Computed values

rev-vdW-DF2 run on Mg2Ni3B (R-3m, rhombohedral), Au_Ni, 1 in 12 (remark: doubtful: it includes the strain energy of another functional's geometry) finished: energy of substitution = 0.30 eV
HSE06 run on MnFe2PdNi2, slab cut parallel to the (110) plane, about 7 Å thick (on the ordered crystal's own axes) finished: magnetic moment = 2.05 μB/atom
TM run on Ba4SeTe3 (Pmmm, orthorhombic) finished: computed maximum gap around the Fermi energy = 1.645 eV, computed gap between the highest occupied and lowest unoccupied levels = 1.645 eV
r2SCAN+SOC run on TiIr2Ga (P4/mmm) finished: DOS near EF (about ±0.4 eV) = 0.482 states/eV per atom